1. diamond (carbon), substitutional Ag (Ag_C), charge 0, spin 3/2, about Td symmetry, nucleus: C with 4 C at 1.49 to 1.56 Å, 2.58 Å from the atom with the most spin, mean of 12 alike: HSE06 A_iso(¹³C) -5.36 MHz, anisotropic ¹³C HFC A_aniso (A∥ = A_iso + 2A_aniso) 0.55 MHz, atomic spin population (Voronoi partitioning) 0.005 electrons, PAW-sphere s spin population of the atom -0.002 electrons, PAW-sphere p spin population of the atom -0.008 electrons
2. 4H-silicon carbide [P63mc], defect pair of a substitutional As impurity at the Si site and a Si antisite on the C site (As_Si–Si_C), 4H polytype, charge 0, spin 1/2, on the hexagonal site of C and the quasi-cubic site of Si, about Cs symmetry, nucleus: C with 3 Si at 1.87 Å and 1 As at 1.98 Å, 1.98 Å from the atom with the most spin: r2SCAN on HSE06 geometries (remark: this charge is never the stable one; in a test radical the isotropic part was over 25% off the all-electron value) A_iso(¹³C) 106 MHz, anisotropic ¹³C HFC A_aniso (A∥ = A_iso + 2A_aniso) 10.4 MHz